Relaxed structures from a DFT study of Ga on Hf's site near the interface of amorphous HfO2 on amorphous In3GaZn2O8

They can include metastable forms and reference structures, such as a clean host or a free molecule. Learned potentials proposed many of the starting structures, and made any amorphous part.

A periodic cell (Ga11Hf39In30O160Zn20, charge +1), relaxed in r2SCAN:
260
Lattice="11 0 0 0 11 0 0 0 26.6804" pbc="T T T"
O 5.219 3.432 0.004
O 4.364 6.004 0.319
In 1.651 9.362 0.268
O 5.12 0.032 0.511
O 3.453 8.437 0.618
Ga 0.84 4.09 0.692
O 10.491 5.401 0.875
In 9.618 1.862 0.965
Zn 5.005 1.861 1.095
O 0.387 7.824 1.093
O 7.016 5.399 1.399
Zn 6.889 7.467 1.434
O 7.404 9.714 1.464
O 8.85 7.38 1.57
In 9.575 9.422 1.793
O 0.574 2.666 1.908
O 1.962 5.102 1.884
O 0.659 10.252 1.939
In 4.806 9.575 1.981
In 1.835 0.994 2.088
In 3.644 6.609 2.114
Zn 5.816 4.12 2.152
Zn 7.199 0.446 2.33
In 8.863 5.283 2.338
Ga 0.716 6.466 2.348
O 3.544 2.181 2.449
O 9.217 0.439 2.473
O 6.412 2.291 2.484
O 9.123 3.221 2.76
O 5.361 7.692 2.758
O 3.091 10.441 2.982
Zn 3.036 3.872 3.255
O 2.079 7.376 3.252
O 4.623 5.061 3.352
O 10.512 5.927 3.63
O 5.752 10.74 3.561
In 1.492 9.265 3.726
Zn 4.232 0.906 3.863
O 10.23 9.111 3.896
Zn 7.681 2.495 3.954
In 10.978 3.442 3.982
O 0.676 1.305 4.253
O 7.91 5.637 4.255
In 9.918 0.162 4.512
In 5.775 6.558 4.624
O 1.856 4.005 4.738
In 9.231 7.384 4.671
O 7.267 8.103 4.84
O 7.974 0.708 4.926
In 6.62 9.941 5.324
O 3.469 1.366 5.514
O 3.826 6.908 5.639
O 7.045 3.108 5.696
O 9.791 3.671 5.652
O 1.836 9.289 5.773
Ga 8.082 4.661 5.872
In 1.517 1.155 6.236
In 2.603 5.267 6.216
O 4.729 9.711 6.337
O 6.306 5.522 6.356
O 10.646 0.04 6.511
Ga 3.353 8.454 6.518
O 9.892 7.917 6.56
Ga 4.238 0.412 6.908
Zn 5.488 3.591 6.872
In 7.62 1.428 6.951
Zn 0.299 9.165 6.976
O 7.46 10.35 7.203
O 5.557 1.565 7.412
O 3.815 4.235 7.501
O 8.802 5.298 7.481
O 1.006 5.52 7.471
In 10.57 3.969 7.678
O 2.715 0.294 7.91
O 0.841 2.247 7.932
Ga 9.148 7.037 7.955
O 9.069 2.312 8.091
Zn 6.354 6.061 8.166
O 2.851 8.074 8.263
In 10.302 0.567 8.566
O 6.327 4.074 8.805
O 7.537 7.547 8.759
O 0.486 9.747 8.858
Zn 1.473 6.708 8.965
In 7.023 9.665 9.092
O 10.425 7.006 9.296
Zn 5.41 1.298 9.415
Zn 2.132 1.916 9.355
In 2.626 9.782 9.514
In 4.307 4.447 9.555
O 4.963 10.361 9.603
O 7.275 1.185 9.713
O 9.048 10.011 9.737
In 8.009 3.344 9.758
O 10.047 4.223 9.812
O 5.27 6.422 9.815
O 3.981 2.426 9.888
O 2.646 5.633 10.243
Ga 10.512 8.781 10.256
O 10.432 1.175 10.53
O 1.37 8.022 10.706
O 2.32 0.428 10.754
Ga 9.808 5.885 10.793
In 7.013 7.045 10.991
In 3.758 7.199 11.074
O 1.656 2.94 11.199
O 8.006 5.239 11.179
O 6.645 9.075 11.181
In 8.521 0.542 11.251
O 9.175 7.639 11.336
In 10.609 3.007 11.592
Ga 5.153 10.12 11.56
O 3.561 9.139 11.658
O 8.501 2.669 11.778
Zn 0.764 0.365 11.85
In 3.56 1.901 11.933
O 4.059 4.051 12.091
In 2.038 4.77 12.115
O 10.813 9.669 12.083
O 5.439 0.871 12.248
O 10.877 5.214 12.198
O 5.384 6.73 12.529
In 1.36 8.338 12.794
Zn 8.059 4.192 12.908
O 8.079 10.681 13.05
In 9.139 8.775 13.103
O 10.858 1.497 13.176
O 2.56 6.565 13.229
Ga 5.002 5.068 13.255
O 2.639 0.999 13.604
O 5.236 9.85 13.731
O 6.399 4.032 13.799
O 10.723 7.487 13.893
Zn 5.879 8.026 13.94
O 1.261 3.912 13.992
O 7.728 7.666 14.052
Hf 6.375 0.418 14.216
Zn 3.395 10.357 14.341
O 9.194 4.6 14.426
Hf 10.997 5.573 14.391
Zn 9.797 0.709 14.667
Hf 1.214 2.022 14.721
O 2.248 8.759 14.7
O 4.323 5.251 14.998
O 5.184 1.891 15.142
Hf 3.143 6.946 15.327
O 8.098 0.432 15.392
O 0.498 10.934 15.4
Zn 8.306 6.638 15.511
O 4.906 7.934 15.633
O 10.439 2.415 15.672
Hf 5.806 3.856 15.766
O 1.503 5.888 15.859
O 5.913 10.781 16.247
O 2.458 2.303 16.336
O 10.021 5.915 16.284
O 3.15 10.694 16.31
O 7.479 2.774 16.403
Hf 9.261 3.836 16.434
O 6.96 5.408 16.359
Hf 1.389 9.718 16.653
Hf 4.371 1.161 16.92
O 7.66 7.892 17.012
Hf 5.822 8.883 17.141
Hf 7.783 0.887 17.313
O 2.544 7.796 17.306
O 10.841 8.266 17.348
O 4.673 3.356 17.377
O 0.164 4.061 17.637
Hf 0.675 6.389 17.674
O 9.469 10.66 17.654
Hf 2.037 3.268 17.998
O 8.621 4.617 18.221
O 9.239 2.046 18.267
Hf 7.11 6.025 18.303
Hf 9.082 8.761 18.284
O 5.966 1.239 18.442
O 5.317 7.364 18.388
O 4.505 9.864 18.49
O 7.244 9.936 18.498
O 1.278 10.637 18.486
O 2.208 5.157 18.745
O 3.456 1.864 18.873
Hf 10.449 0.529 19.245
O 0.913 2.061 19.166
O 5.968 4.889 19.348
Hf 3.594 8.099 19.305
Hf 10.037 3.651 19.448
Hf 5.28 3.096 19.461
O 10.675 5.847 19.512
O 8.359 7.181 19.469
O 1.467 7.678 19.72
O 10.011 9.447 19.971
Hf 5.981 10.549 19.966
Hf 2.412 0.611 20.106
O 6.761 2.499 20.602
O 9.828 1.923 20.717
O 8.701 4.498 20.726
Hf 1.516 5.755 20.653
O 3.607 6.566 20.658
O 2.708 9.656 20.705
O 5.106 8.95 20.861
O 0.602 0.138 21.032
O 4.479 0.741 20.996
O 0.496 3.967 21.034
Hf 9.287 6.341 21.126
O 4.253 3.7 21.172
Hf 0.68 9.026 21.178
O 7.4 10.65 21.303
O 2.317 1.873 21.749
O 0.086 6.979 21.882
Hf 0.325 2.123 22.102
Hf 7.499 3.555 22.062
O 8.039 7.614 22.086
Hf 4.353 5.525 22.24
O 4.489 0.185 22.377
O 6.369 5.251 22.394
Hf 3.898 9.098 22.535
O 2.233 5.639 22.562
Hf 8.194 9.533 22.654
Hf 4.144 2.301 22.779
O 1.965 8.56 22.812
O 10.201 9.389 22.797
O 8.827 5.337 23.085
O 4.712 7.389 23.229
O 6.164 2.474 23.299
O 8.911 2.603 23.276
O 0.582 0.666 23.735
O 3.985 4.104 23.737
O 0.478 3.233 23.811
Hf 7.254 6.619 23.796
Hf 1.312 6.889 23.839
O 7.181 8.681 24.22
O 8.562 10.926 24.231
O 3.307 1.575 24.512
Hf 9.768 4.162 24.532
O 3.938 9.489 24.624
Hf 7.505 1.715 24.677
Hf 10.459 10.249 24.695
O 6.027 0.292 24.893
O 10.894 5.914 24.895
O 5.705 5.898 24.979
O 2.792 6.435 25.069
O 0.555 8.524 25.221
Hf 1.258 1.809 25.288
Ga 4.164 0.161 25.501
O 8.026 3.548 25.461
O 8.355 6.332 25.492
Hf 4.481 7.59 25.534
Hf 3.857 4.536 25.711
Hf 7.207 9.973 26.062
O 10.896 0.52 26.221
O 10.617 3.079 26.179
O 2.194 3.531 26.206
Zn 6.851 4.852 26.249
O 9.233 9.176 26.186
Hf 10.001 7.149 26.354
O 2.433 0.36 26.557
O 7.945 0.998 26.596
O 6.033 8.355 26.553

A periodic cell (Ga11Hf39In30O160Zn20, charge +1), relaxed in r2SCAN:
260
Lattice="11 0 0 0 11 0 0 0 26.6804" pbc="T T T"
O 5.249 3.426 0.021
In 1.705 9.373 0.22
O 4.153 0.273 0.314
O 2.676 0.398 0.305
O 4.373 5.942 0.314
Ga 0.846 4.045 0.686
O 3.489 8.409 0.714
O 10.457 5.365 0.843
Zn 4.848 1.92 1.115
In 9.577 1.928 1.074
O 0.396 7.808 1.111
O 6.712 10.036 1.2
O 7.058 5.365 1.349
Zn 6.829 7.377 1.372
O 8.784 7.476 1.632
In 9.806 9.339 1.811
O 1.944 5.076 1.878
O 0.522 2.671 1.964
Zn 5.782 4.128 2.049
In 4.794 9.608 2.012
O 0.769 10.208 2.01
In 3.659 6.598 2.096
In 1.79 1.016 2.349
In 8.857 5.302 2.342
O 9.179 0.272 2.438
Zn 7.196 0.441 2.395
O 6.38 2.265 2.409
Ga 0.741 6.442 2.36
O 3.518 2.204 2.576
O 5.387 7.678 2.742
O 9.065 3.207 2.786
O 3.147 10.437 3.111
Zn 3.042 3.924 3.316
O 4.653 5.057 3.328
O 2.1 7.312 3.289
O 10.509 5.899 3.613
O 5.764 10.759 3.638
In 1.572 9.202 3.795
O 10.297 9.074 3.944
Zn 4.272 0.928 3.957
Zn 7.585 2.513 3.952
In 10.954 3.494 4.022
O 0.638 1.313 4.284
O 7.911 5.646 4.255
In 9.902 0.115 4.536
In 5.773 6.569 4.618
In 9.218 7.382 4.682
O 1.836 4.04 4.77
O 7.265 8.122 4.835
O 7.982 0.738 4.916
In 6.617 9.942 5.383
O 3.448 1.376 5.576
O 7.009 3.123 5.692
O 9.763 3.694 5.669
O 3.833 6.923 5.653
O 1.849 9.27 5.833
Ga 8.056 4.674 5.888
In 1.502 1.14 6.283
In 2.595 5.296 6.254
O 6.298 5.541 6.354
O 4.737 9.717 6.397
O 10.642 0.025 6.521
O 9.876 7.915 6.565
Ga 3.375 8.45 6.579
Zn 5.467 3.593 6.898
Ga 4.227 0.414 6.973
In 7.615 1.452 6.956
Zn 0.292 9.146 7.007
O 7.503 10.373 7.216
O 5.558 1.57 7.425
O 3.807 4.258 7.522
O 8.78 5.306 7.494
O 0.983 5.546 7.481
In 10.56 3.984 7.697
O 2.691 0.283 7.941
O 0.828 2.26 7.941
Ga 9.12 7.047 7.963
O 9.068 2.326 8.085
Zn 6.331 6.068 8.176
O 2.858 8.063 8.307
In 10.275 0.562 8.578
O 7.51 7.567 8.748
O 6.318 4.076 8.8
O 0.473 9.748 8.87
Zn 1.451 6.715 8.997
In 7.014 9.685 9.103
O 10.397 7.016 9.297
Zn 2.103 1.927 9.382
Zn 5.42 1.318 9.453
In 2.609 9.778 9.548
In 4.302 4.45 9.585
O 4.969 10.382 9.587
O 7.287 1.2 9.708
O 9.039 10.022 9.745
In 8.005 3.36 9.761
O 10.041 4.233 9.813
O 5.263 6.416 9.828
O 3.97 2.429 9.886
O 2.633 5.639 10.245
Ga 10.493 8.788 10.273
O 10.427 1.192 10.527
O 1.327 8.015 10.715
O 2.304 0.442 10.759
Ga 9.794 5.899 10.793
In 7.001 7.058 11.002
In 3.751 7.19 11.1
O 1.647 2.951 11.199
O 7.995 5.251 11.165
O 6.634 9.084 11.172
In 8.523 0.563 11.264
O 9.156 7.652 11.344
In 10.6 3.022 11.603
O 3.539 9.148 11.6
Ga 5.143 10.122 11.564
O 8.49 2.687 11.774
Zn 0.755 0.371 11.86
In 3.557 1.908 11.938
O 4.058 4.067 12.079
In 2.027 4.78 12.116
O 10.798 9.68 12.089
O 5.434 0.883 12.224
O 10.865 5.233 12.188
O 5.385 6.753 12.535
In 1.341 8.337 12.799
Zn 8.055 4.21 12.904
O 8.061 10.684 13.045
In 9.128 8.786 13.116
O 10.81 1.493 13.161
O 2.581 6.581 13.199
Ga 4.988 5.09 13.256
O 2.609 0.98 13.575
O 5.207 9.845 13.673
O 6.399 4.08 13.788
O 10.71 7.496 13.892
O 1.227 3.913 13.96
Zn 5.87 8.037 13.969
O 7.72 7.68 14.069
Hf 6.368 0.405 14.213
Zn 3.383 10.353 14.334
O 9.199 4.59 14.416
Hf 10.981 5.579 14.386
Zn 9.784 0.7 14.686
Hf 1.185 2.018 14.689
O 2.243 8.757 14.688
O 4.323 5.275 14.997
O 5.205 1.916 15.082
Hf 3.147 6.966 15.342
O 8.088 0.399 15.402
O 0.487 10.926 15.386
Zn 8.3 6.685 15.553
O 10.432 2.411 15.666
O 4.905 7.957 15.659
Hf 5.825 3.876 15.759
O 1.5 5.888 15.837
O 2.474 2.365 16.218
O 5.859 10.748 16.175
O 10.012 5.936 16.269
O 3.121 10.709 16.291
O 7.49 2.776 16.37
Hf 9.255 3.845 16.426
O 6.975 5.417 16.375
Hf 1.377 9.715 16.656
Hf 4.352 1.192 16.835
O 7.66 7.915 17.041
Hf 5.831 8.912 17.178
Hf 7.805 0.894 17.317
O 4.67 3.389 17.343
O 2.525 7.798 17.289
O 10.822 8.27 17.381
O 0.157 4.09 17.593
Hf 0.669 6.401 17.655
O 9.5 10.654 17.663
Hf 2.038 3.3 17.902
O 9.263 2.052 18.236
O 8.637 4.613 18.227
O 5.962 1.258 18.317
Hf 7.089 5.993 18.338
Hf 9.056 8.777 18.325
O 5.323 7.35 18.402
O 4.506 9.865 18.508
O 7.238 10.002 18.498
O 1.304 10.638 18.476
O 3.372 1.863 18.663
O 2.22 5.161 18.721
O 0.915 2.112 19.129
Hf 10.502 0.535 19.219
O 5.987 4.797 19.342
Hf 3.637 8.098 19.341
Hf 5.251 2.98 19.434
Hf 10.069 3.645 19.416
O 10.707 5.849 19.502
O 8.373 7.15 19.477
O 1.517 7.684 19.738
O 10.004 9.443 20.024
Hf 5.915 10.676 20.001
Hf 2.519 0.647 20.067
O 6.836 2.449 20.522
Hf 1.559 5.743 20.635
O 4.542 1.04 20.685
O 9.837 1.907 20.69
O 8.757 4.465 20.749
O 3.655 6.553 20.692
O 2.763 9.682 20.718
O 5.138 8.988 20.864
O 0.661 0.15 20.991
O 0.513 3.968 21.027
Hf 9.334 6.309 21.115
O 4.3 3.66 21.163
Hf 0.748 9.043 21.164
O 7.398 10.666 21.297
O 2.335 1.853 21.744
O 0.136 6.936 21.887
Hf 0.33 2.118 22.046
Hf 7.508 3.479 22.003
O 8.064 7.573 22.051
Hf 4.386 5.426 22.251
O 6.412 5.189 22.362
O 2.273 5.578 22.547
Hf 3.965 9.097 22.53
Hf 8.282 9.505 22.532
Hf 4.21 2.079 22.628
O 2.003 8.535 22.808
O 10.298 9.341 22.782
O 4.478 10.97 22.991
O 8.848 5.328 23.117
O 6.248 2.33 23.292
O 8.974 2.584 23.255
O 4.843 7.374 23.271
O 0.466 0.718 23.671
O 4.033 3.941 23.687
Hf 7.225 6.611 23.75
O 0.53 3.242 23.798
Hf 1.351 6.849 23.791
O 7.254 8.706 24.113
O 8.628 10.862 24.173
O 3.247 1.552 24.543
Hf 9.806 4.138 24.496
Hf 10.534 10.199 24.637
Hf 7.635 1.69 24.672
O 3.752 9.292 24.831
Ga 4.332 0.055 24.925
O 5.713 5.75 24.933
O 10.943 5.857 24.895
O 2.839 6.321 25.022
O 6.143 0.297 25.213
Hf 1.313 1.846 25.182
O 0.554 8.414 25.209
O 8.105 3.508 25.486
O 8.368 6.391 25.471
Hf 3.889 4.465 25.622
Hf 4.495 7.496 25.556
Hf 7.36 9.833 25.948
O 0.458 0.209 26.15
O 10.663 2.94 26.18
O 2.217 3.51 26.222
Zn 6.89 4.813 26.194
Hf 10.05 7.091 26.305
O 9.333 9.19 26.272
O 6.2 8.163 26.371
O 8.279 0.919 26.501

A periodic cell (Ga11Hf39In30O160Zn20, charge -1), relaxed in r2SCAN:
260
Lattice="11 0 0 0 11 0 0 0 26.6804" pbc="T T T"
O 4.308 5.768 0.343
In 1.745 9.282 0.25
O 5.179 10.843 0.373
Zn 5.969 1.592 0.635
Ga 0.809 4.1 0.738
O 3.474 8.268 0.727
O 10.462 5.408 0.887
In 9.642 1.832 0.961
O 0.359 7.834 1.125
O 6.967 5.253 1.443
Zn 6.869 7.327 1.437
O 7.381 9.71 1.493
O 8.817 7.347 1.588
In 9.615 9.397 1.762
In 1.994 1.007 1.866
O 0.576 2.608 1.893
O 0.729 10.275 1.893
Zn 5.584 3.931 2.019
O 1.885 5.086 1.987
In 4.872 9.522 1.967
In 3.627 6.525 2.127
In 8.837 5.255 2.341
Ga 0.697 6.498 2.401
O 9.259 0.397 2.465
O 6.408 2.153 2.501
O 3.55 2.256 2.457
Zn 7.277 0.287 2.643
O 9.141 3.199 2.76
O 5.372 7.614 2.764
O 3.161 10.459 2.885
Zn 2.978 3.832 3.337
O 2.082 7.389 3.283
O 4.606 4.991 3.369
Zn 4.297 0.985 3.741
O 10.482 5.927 3.651
In 1.557 9.324 3.67
O 5.721 10.635 3.66
Zn 7.674 2.541 3.914
O 10.252 9.099 3.87
In 10.976 3.395 3.979
O 0.643 1.327 4.305
O 7.896 5.611 4.258
In 9.946 0.133 4.514
In 5.775 6.477 4.596
In 9.234 7.384 4.657
O 1.814 3.965 4.835
O 7.974 0.661 4.876
O 7.262 8.04 4.904
In 6.602 9.863 5.4
O 3.489 1.306 5.453
O 7.042 3.09 5.665
O 9.777 3.672 5.654
O 3.831 6.881 5.656
O 1.852 9.298 5.737
Ga 8.079 4.65 5.871
In 1.532 1.201 6.222
In 2.592 5.27 6.248
O 6.285 5.478 6.365
O 4.739 9.67 6.429
O 10.65 0.034 6.523
O 9.9 7.929 6.55
Ga 3.34 8.437 6.505
Ga 4.235 0.405 6.872
In 7.629 1.42 6.894
Zn 5.482 3.575 6.873
Zn 0.323 9.172 6.959
O 7.495 10.354 7.22
O 5.566 1.548 7.396
O 3.8 4.205 7.513
O 8.786 5.314 7.476
O 0.991 5.527 7.495
In 10.555 3.974 7.672
O 2.72 0.322 7.897
O 0.83 2.259 7.931
Ga 9.129 7.059 7.935
O 9.045 2.304 8.077
Zn 6.357 6.055 8.167
O 2.814 8.077 8.247
In 10.296 0.564 8.558
O 7.516 7.563 8.743
O 6.32 4.064 8.806
O 0.489 9.749 8.854
Zn 1.453 6.72 8.982
In 7.017 9.688 9.11
Zn 2.129 1.924 9.344
O 10.389 7.012 9.289
Zn 5.405 1.296 9.398
In 2.637 9.791 9.496
In 4.304 4.449 9.56
O 4.958 10.367 9.607
O 7.266 1.166 9.738
O 9.048 10.012 9.745
In 7.998 3.323 9.755
O 10.023 4.218 9.8
O 5.264 6.421 9.823
O 3.982 2.428 9.888
O 2.642 5.634 10.234
Ga 10.505 8.784 10.25
O 10.42 1.19 10.515
O 2.308 0.437 10.733
O 1.329 8.002 10.698
Ga 9.78 5.887 10.775
In 6.999 7.055 10.998
In 3.75 7.182 11.111
O 1.646 2.945 11.185
O 7.985 5.241 11.169
O 6.643 9.088 11.184
In 8.53 0.542 11.273
O 9.148 7.64 11.339
In 10.597 3.017 11.595
O 3.536 9.143 11.6
Ga 5.141 10.119 11.578
Zn 0.758 0.369 11.837
O 8.485 2.675 11.778
In 3.554 1.905 11.928
O 4.056 4.063 12.091
In 2.025 4.773 12.104
O 10.797 9.676 12.068
O 10.86 5.225 12.169
O 5.425 0.88 12.252
O 5.391 6.755 12.546
In 1.347 8.341 12.775
Zn 8.037 4.199 12.908
In 9.129 8.775 13.105
O 8.083 10.687 13.077
O 10.81 1.481 13.152
O 2.582 6.577 13.172
Ga 4.976 5.094 13.269
O 2.606 0.982 13.568
O 5.21 9.841 13.684
O 6.391 4.095 13.819
O 1.218 3.904 13.946
O 10.715 7.492 13.866
Zn 5.866 8.032 14.002
O 7.72 7.689 14.085
Hf 6.352 0.419 14.238
Zn 3.381 10.36 14.338
O 9.2 4.572 14.41
Hf 10.972 5.576 14.368
Zn 9.771 0.689 14.683
Hf 1.174 2.01 14.691
O 2.248 8.767 14.65
O 4.303 5.295 15.001
O 5.2 1.932 15.115
Hf 3.125 6.996 15.345
O 8.066 0.47 15.42
O 0.475 10.919 15.385
Zn 8.286 6.716 15.59
O 10.428 2.409 15.662
O 4.893 7.967 15.692
Hf 5.8 3.91 15.795
O 1.487 5.888 15.811
O 2.454 2.356 16.226
O 10.004 5.956 16.241
O 5.843 10.755 16.184
O 3.116 10.707 16.292
O 7.472 2.833 16.404
Hf 9.266 3.856 16.432
O 6.917 5.479 16.393
Hf 1.368 9.732 16.695
Hf 4.332 1.198 16.862
O 7.649 7.96 17.06
O 2.455 7.822 17.241
Hf 5.812 8.937 17.216
Hf 7.793 0.947 17.345
O 4.606 3.426 17.355
O 10.79 8.296 17.389
O 0.164 4.125 17.578
Hf 0.658 6.424 17.638
O 9.48 10.708 17.68
Hf 2.06 3.333 17.904
O 9.265 2.116 18.224
O 8.65 4.683 18.202
O 5.941 1.29 18.319
Hf 7.089 6.033 18.36
Hf 9.046 8.829 18.357
O 5.32 7.408 18.462
O 4.498 9.916 18.538
O 7.226 10.044 18.535
O 1.298 10.689 18.482
O 3.366 1.874 18.683
O 2.199 5.203 18.716
O 0.918 2.17 19.125
Hf 10.508 0.593 19.228
O 5.981 4.819 19.324
Hf 10.082 3.711 19.424
Hf 5.234 3.007 19.469
O 10.707 5.91 19.496
O 8.352 7.213 19.506
Hf 3.656 8.176 19.467
O 1.542 7.759 19.778
O 10.032 9.502 20.012
Hf 5.899 10.712 20.049
Hf 2.515 0.707 20.134
O 6.864 2.481 20.476
Hf 1.546 5.804 20.642
O 4.541 1.072 20.727
O 9.841 1.971 20.676
O 8.736 4.547 20.705
O 3.647 6.558 20.683
O 2.729 9.752 20.775
O 5.082 9.046 20.933
O 0.638 0.216 21.02
O 0.486 4.021 21.045
O 4.309 3.699 21.174
Hf 9.312 6.382 21.155
Hf 0.723 9.103 21.22
O 7.339 10.689 21.392
O 2.308 1.955 21.754
O 0.117 7.011 21.883
Hf 7.511 3.538 21.964
Hf 0.306 2.163 22.095
O 8.034 7.64 22.095
Hf 4.383 5.48 22.273
O 6.409 5.239 22.362
O 2.246 5.642 22.55
Hf 4.169 2.123 22.723
Hf 3.915 9.177 22.674
Hf 8.213 9.549 22.667
O 10.231 9.417 22.813
O 1.974 8.581 22.861
O 4.172 0.069 23.086
O 8.846 5.391 23.081
O 6.227 2.406 23.202
O 8.98 2.625 23.182
O 4.828 7.372 23.293
O 0.611 0.686 23.742
O 4.029 4.041 23.682
O 0.503 3.261 23.819
Hf 7.211 6.625 23.789
Hf 1.345 6.877 23.844
O 7.224 8.702 24.241
O 8.629 10.944 24.237
Hf 9.776 4.188 24.499
Hf 7.561 1.698 24.568
O 3.359 1.822 24.688
Hf 10.503 10.259 24.717
O 6.097 0.293 24.884
O 10.895 5.93 24.897
O 3.855 9.26 24.872
O 5.729 5.773 24.992
O 2.796 6.318 25.055
Ga 4.155 0.114 25.269
Hf 1.258 1.867 25.282
O 0.557 8.509 25.254
O 8.033 3.533 25.361
O 8.344 6.326 25.496
Hf 4.468 7.411 25.597
Hf 3.91 4.29 25.666
Hf 7.136 9.906 26.084
O 10.86 0.578 26.221
O 10.593 3.121 26.176
O 9.231 9.187 26.218
O 2.161 3.544 26.283
Zn 6.905 4.813 26.26
O 2.421 0.281 26.448
Hf 9.989 7.135 26.354
O 6.087 8.202 26.549
O 7.854 1.093 26.611
O 5.35 3.289 26.662
